Simulation summary

With HSE06, we obtain for a sheet of AmOBr (remark: doubtful) a theoretical band gap of 2.31 eV.
With r2SCAN, we obtain for CsUO₃Br in P2₁/m, no. 11 (under uniaxial strain of +1% in the [010] direction) a lattice constant a of 7.789 Å, a lattice constant b of 4.228 Å, a lattice constant c of 9.236 Å, a density of 5.635 g/cm³, a mean distance to the nearest neighbour of 2.297 Å and a shortest distance from Br to its first shell of neighbours of 3.092 Å.
With SevenNet-0 (machine-learned potential), we obtain for Mn₅CoIn₆ in Immm, no. 71 an energy of formation of 0.13 eV per atom.
With r2SCAN, we obtain for Ba2CoLiN in P4/mmm (on the lattice of Ba2CoAgN) a bulk modulus of 52 GPa.